DFT results

Al$_{4}$SiO$_{8}$ (#12) was studied in DFT (r2SCAN), where its magnetization M equals 0.00 μ_B/atom.
CaPo (calcium polonide) (#225) was studied in r2SCAN+rVV10, where its magnetization M equals 0.00 μ_B/atom.
Within DFT (r2SCAN), Sc$_{6}$IrO$_{12}$ (#148) (remark: the magnetic order is undecided) is found to have a magnetization M of 0.16 μ_B/atom.
Within DFT (r2SCAN), NdFeAl$_{4}$ (#51) (remark: 4f moments left out) is found to have a magnetization M of 0.00 μ_B/atom.
Ca$_{2}$GaN (#63) was studied in DFT (r2SCAN), where its magnetization M equals 0.00 μ_B/atom.
spinel MgV$_{2}$O$_{4}$ (#227) was studied in DFT (r2SCAN) (remark: the magnetic order is undecided), where its magnetization M equals 0.00 μ_B/atom.
Within hybrid DFT (HSE06), CuRuO$_{4}$ (#30) is found to have a magnetization M of 0.00 μ_B/atom.
InSb3Se6 (P21/m) was studied in r2SCAN+rVV10, where its magnetization M equals 0.00 μ_B/atom.
Zr$_{2}$FeCo$_{3}$ (#166) was studied in DFT (r2SCAN), where its magnetization M equals 0.87 μ_B/atom.
Within r2SCAN+rVV10, Ba$_{2}$P$_{2}$TeO$_{9}$ (#2) is found to have a magnetization M of 0.00 μ_B/atom.
MgB$_{4}$ (magnesium tetraboride) (#62) was studied in DFT (r2SCAN), where its magnetization M equals 0.00 μ_B/atom.
ordered SnTe$_{0.5}$Se$_{0.5}$ (#166) was studied in DFT (r2SCAN), where its magnetization M equals 0.00 μ_B/atom.